DFT results

Formula & System & Method & Remark & r(Co···Cl) of the scissile bond in the transition structure [Å] & Cl···Si distance in the TS geometry (bond making) [Å] & abs(ν$_{imag}$) at the TS, rigid slab [1/cm] & Q$_{ads}$^TS (Bader, net) [e] & Zero-point energy correction to the forward activation energy [eV] \\
\hline
reaction Co(tmeda)Cl2* + SiH3* → Co(tmeda)Cl* + SiH3Cl* on Co/Si-terminated CoSi(100) & tmeda: tetramethylethylenediamine & rev-vdW-DF2 & the barrier may be far too high, as the path may not begin at the reactant's lowest pose & 2.76 & 3.03 & 116 & -0.58 & -0.01 \\